Simulation summary

* orthorhombic Ba₂MgP₂ (space group Ibam), p-type conduction: r2SCAN+SOC (remark: The undoped crystal's own electrons and holes change the coefficient by 10 μV/K or more up to 10¹⁸ per cm³ at 900 K, and the second set's often at heavier doping and lower temperature too. Those values hang on the gap, and on giving electrons and holes the same relaxation time. r2SCAN usually makes a gap too narrow. HSE06 gives these bands a gap of 1.27 eV) max. power factor/τ (Seebeck magnitude ≥ 100 μV/K, T = 300 K) 10 ×10¹⁰ W/(m K² s)
* YBiO3 (space group Pnma), holes: r2SCAN+SOC maximum PF/τ at 300 K 5.1 ×10¹⁰ W/(m K² s), maximum PF/τ at 600 K 14 ×10¹⁰ W/(m K² s), maximum PF/τ at 900 K 22 ×10¹⁰ W/(m K² s)